DFT results

PET-OMat-S (machine-learned potential) run on CoAl₅ (P2/m, #10), (001) face, 6.5 Å film finished: surface energy = 0.85 J/m²
r²SCAN run on Ga₂NAs (Pmn2₁, #31), (100) face, 5.4 Å film finished: surface energy = 0.81 J/m²
PBEsol run on WMo₂ (Fmmm, #69), (001) face, 13.3 Å film finished: surface energy = 3.16 J/m²
PBEsol run on ordered Mg₀.₅Zn₀.₅Te (P3m1, #156), (112̄0) face, 8.8 Å film finished: surface energy = 0.29 J/m²
PBEsol run on beta-LiAl (Fd3̄m, #227), (110) face, 20.2 Å film (remark: doubtful: it includes the strain energy of another functional's geometry) finished: surface energy = 0.81 J/m²
PBEsol run on BaCo2As2 (I4/mmm), (101) surface, 3.7 Å film finished: surface energy = 1.12 J/m²
SevenNet-l3i5 (machine-learned potential) run on body-centered cubic K, (111) face, 7.5 Å film finished: surface energy = 0.00 J/m² [experimental value: K (bcc, Im-3m): mean surface energy = 0.149 J/m²]
r²SCAN run on Pb₆S₃SeTe₂ (C2/m, #12), (100) face, 13.2 Å film (remark: doubtful: it includes the strain energy of another functional's geometry) finished: surface energy = 0.30 J/m²
LDA run on ordered Hg₀.₄Zn₀.₆Se₀.₂Te₀.₈ (Imm2, #44), (010) face, 8.7 Å film finished: surface energy = 0.34 J/m²
PBE run on Pb5S3Se2 (Immm), (010) surface, 12.2 Å film finished: surface energy = 0.13 J/m²
r2SCAN+rVV10 run on FeCoB₂ (Amm2, #38), (010) face, 5.7 Å film (remark: doubtful: it includes the strain energy of another functional's geometry) finished: surface energy = 3.37 J/m²
AM05 run on FeTeS (Pmn2₁, #31), (100) face, 7.2 Å film (remark: doubtful) finished: surface energy = 1.06 J/m²
r²SCAN run on RuNiGeSi (Pmn21), (010) surface, 5.5 Å film finished: surface energy = 2.37 J/m²
MACE-MPA-0 (machine-learned potential) run on In (I4/mmm, #139), (101) face, 13.5 Å film (remark: doubtful) finished: surface energy = 0.31 J/m² [experimental value: In (I4/mmm): mean surface energy = 0.63 J/m² (generally measured just below the melting point)]
PBEsol run on KBiO₃ (R3̄c, #167), (112̄0) face, 12.1 Å film (remark: doubtful: it includes the strain energy of another functional's geometry) finished: surface energy = 0.83 J/m²
PBE run on iridarsenite (IrAs₂) (P2₁/c, #14), (001) face, 5.7 Å film (remark: doubtful: it includes the strain energy of another functional's geometry) finished: surface energy = 1.14 J/m²
PBEsol run on Li (Fm-3m), (001) surface, 8.6 Å film finished: surface energy = 0.51 J/m²
MACE-MPA-0+D3(BJ) (machine-learned potential) run on alpha-quartz GeO₂ (P3₂21, #154), (0001) face, 11.4 Å film finished: surface energy = 0.76 J/m²
PET-OMat-S (machine-learned potential) run on LaBiOSe₂ (P4/nmm, #129), (100) face, 8.2 Å film finished: surface energy = 0.40 J/m²
PBE run on Mg3Zn2O5 (C2/m), (100) surface, 8.6 Å film (remark: doubtful: it includes the strain energy of another functional's geometry) finished: surface energy = 2.90 J/m²
PW91 run on SrSnP (P4/nmm), (100) surface, 6.5 Å film (remark: doubtful: it includes the strain energy of another functional's geometry) finished: surface energy = 0.71 J/m²
LDA run on AuAg₃ (R3̄m, #166), (112̄0) face, 5.8 Å film (remark: doubtful: it includes the strain energy of another functional's geometry) finished: surface energy = 1.66 J/m²
r²SCAN run on W3Mo (R-3m), (0001) surface, 4.6 Å film (remark: doubtful: it includes the strain energy of another functional's geometry) finished: surface energy = 3.59 J/m²
PBEsol run on rutile SnO2 (P42/mnm), (100) surface, 7.2 Å film finished: surface energy = 1.30 J/m²
PBE run on AgTaS3 (Cmcm), (110) surface, 13.2 Å film finished: surface energy = 0.75 J/m²
MACE-MPA-0 (machine-learned potential) run on Ta₂O₅ (Pmmn, #59), (010) face, 6.5 Å film finished: surface energy = 0.70 J/m²
PET-MAD-S 1.6 (machine-learned potential) run on TaNbN (P4/nmm, #129), (100) face, 7.8 Å film finished: surface energy = 2.86 J/m²
rVV10 run on TiC (P6₃/mmc, #194), (0001) face, 8.6 Å film (remark: doubtful: it includes the strain energy of another functional's geometry) finished: surface energy = 1.90 J/m² [experimental value: TiC (Fm-3m): mean surface energy = 1.19 J/m² (face)]
LDA run on Au₂InGa₂ (P6₃/mmc, #194), (0001) face, 19.3 Å film (remark: doubtful: it includes the strain energy of another functional's geometry) finished: surface energy = 1.05 J/m²
r²SCAN run on C14 ScMn₂, (101̄0) face, 8.4 Å film (remark: doubtful: it includes the strain energy of another functional's geometry) finished: surface energy = 2.05 J/m²
RPBE run on rutile VO₂, (100) face, 11.3 Å film (remark: doubtful: it includes the strain energy of another functional's geometry) finished: surface energy = 0.27 J/m²
rVV10 run on C38-type MnAlGe, (100) face, 5.8 Å film (remark: doubtful: it includes the strain energy of another functional's geometry) finished: surface energy = 1.52 J/m²